First-principles data

With DFT (PBEsol), we obtain for Zn incorporated on the In sublattice (Zn_In) in InBr (Cmcm) (1 in 12) (remark: doubtful) a substitution energy E_sub of 1.06 eV.

Calculations on As substituting for Ge in GeSi3 (P3m1) (under -1.5% of biaxial strain in the (0001) plane, 1 in 9) with DFT (r2SCAN) (remark: doubtful: it includes the strain energy of another functional's geometry) yield a substitution energy E_sub of 0.58 eV.

With DFT (r2SCAN), we obtain for Hf substituting for Zr in Zr3CN (R-3) (1 in 18) a substitution energy E_sub of 0.02 eV.

Calculations on In incorporated on the Hf sublattice (In_Hf) in WHfSTe3 (P3m1) (1 in 4) with PET-MAD-S 1.6 (machine-learned potential) (remark: doubtful: it includes the strain energy of another functional's geometry) yield a substitution energy E_sub of 2.83 eV.

With rev-vdW-DF2, we obtain for Bi substituting for Te in Mo2S3Te (P3m1) (1 in 4) a substitution energy E_sub of 1.18 eV.

With r2SCAN+D4, we obtain for I incorporated on the Se sublattice (I_Se) (next to 3 Bi) in a sheet of Bi3SbSe3Te3 (1 in 6) (remark: doubtful: it includes the strain energy of another functional's geometry) a substitution energy E_sub of 0.35 eV.

Calculations on Hg incorporated on the Ag sublattice (Hg_Ag) (site 1 of 4) in Ag2BiO3 (Pc) (1 in 8) with r2SCAN+D3(BJ) yield a substitution energy E_sub of 0.06 eV.

Calculations on Pt substituting for Ni in HfNi2Si2 (I4/mmm) (1 in 10) with MACE-MPA-0 (machine-learned potential) yield a substitution energy E_sub of -0.12 eV.

With MACE-MPA-0+D3(BJ) (machine-learned potential), we obtain for Nb substituting for Mo (site 1 of 3) in Mo2S3Se (P-6m2) (1 in 12) a substitution energy E_sub of -0.41 eV.

Calculations on Nb substituting for Mo in WMoTe4 (P-6m2) (1 in 4) with PBE+D3(BJ) yield a substitution energy E_sub of -0.45 eV.

With PET-OMat-S+D3(BJ) (machine-learned potential), we obtain for Cd incorporated on the Al sublattice (Cd_Al) in In5AlP5As (P3m1) (1 in 4) a substitution energy E_sub of 1.11 eV.

Calculations on Pt incorporated on the Cu sublattice (Pt_Cu) (next to 2 Al, 4 Co and 8 Cu) in CoCu2Al (P4mm) (1 in 16) with DFT (PBEsol) yield a substitution energy E_sub of -0.46 eV.

Calculations on Sb incorporated on the Ti sublattice (Sb_Ti) in brookite TiO2 (1 in 16) with DFT (r2SCAN) (remark: doubtful: it includes the strain energy of another functional's geometry) yield a substitution energy E_sub of 6.47 eV.

Calculations on P incorporated on the C sublattice (P_C) in Na2PdC2 (P-3m1) (1 in 12) with DFT (r2SCAN) (remark: doubtful) yield a substitution energy E_sub of 0.71 eV.

Calculations on Sn incorporated on the In sublattice (Sn_In) (site 1 of 5) in In5BN4P2 (P3m1) (1 in 15) with PET-OMat-S+D3(BJ) (machine-learned potential) yield a substitution energy E_sub of 0.41 eV.

With r2SCAN+rVV10, we obtain for a S substitutional (S_Se) in Se (P3121) (1 in 27) (remark: doubtful: it includes the strain energy of another functional's geometry) a substitution energy E_sub of 0.04 eV.